{"compound": "tetragonal SSeZn2", "space_group": "No. 115", "system": "Te replacing S (Te_S), site fraction 1/8", "method": "DFT-PBE", "ΔE_sub [eV]": 0.89}
{"compound": "SiGe", "space_group": "Pmma", "system": "Bi substituting for Ge (next to 2 Ge and 2 Si), 1 in 16", "method": "PET-MAD-S 1.6 (machine-learned potential)", "ΔE_sub [eV]": 1.43}
{"compound": "trigonal C2SiZr", "space_group": "No. 156", "system": "B replacing C (B_C) (site 2 of 6), site fraction 1/24", "method": "BLYP", "remark": "doubtful: it includes the strain energy of another functional's geometry", "ΔE_sub [eV]": 1.16}
{"compound": "GeSi3", "space_group": "Pmm2", "system": "P substituting for Si (site 2 of 3), under +1% of biaxial strain in the (100) plane ({110} on the underlying cubic axes), 1 in 24", "method": "DFT (LDA)", "remark": "doubtful: it includes the strain energy of another functional's geometry", "ΔE_sub [eV]": 0.29}
{"compound": "tetragonal AlCu2InS4", "space_group": "No. 82", "system": "Pb replacing Cu (Pb_Cu) (site 1 of 2), site fraction 1/8", "method": "DFT-PBE", "ΔE_sub [eV]": 1.88}
{"compound": "trigonal MoReS3Se", "space_group": "No. 156", "system": "Sb replacing Se (Sb_Se), site fraction 1/4", "method": "PBE+rVV10L", "remark": "doubtful: it includes the strain energy of another functional's geometry", "ΔE_sub [eV]": -0.10}
{"compound": "trigonal AsIn3P2", "space_group": "No. 156", "system": "Ru replacing In (Ru_In) (next to 1 As and 3 P), site fraction 1/12", "method": "DFT (LDA)", "remark": "doubtful: it includes the strain energy of another functional's geometry", "ΔE_sub [eV]": 1.71}
{"compound": "monoclinic O3SSr", "space_group": "No. 11", "system": "vanadium replacing S, site fraction 1/6", "method": "DFT-PBEsol", "ΔE_sub [eV]": -1.03}